Calculated properties

Compound; Space group; Case; Theory; Bulk elastic modulus [GPa]
Sr2Sn(OH)8; No. 14; -; r²SCAN+rVV10; 63
Ba2As2Se5; No. 4; -; r²SCAN+rVV10; 30
HfSb2; No. 71; treated as non-magnetic; r²SCAN+rVV10; 83
Cd2ZnSe3; No. 36; -; r2SCAN meta-GGA; 56
TiRh8; I4/mmm; -; r2SCAN meta-GGA; 265
Gd2Fe2I; P63/mmc; -; r2SCAN meta-GGA; 37
CdGa2SnAs4; No. 82; -; r2SCAN meta-GGA; 63
CaNi4P3; Pnma; -; r2SCAN meta-GGA; 117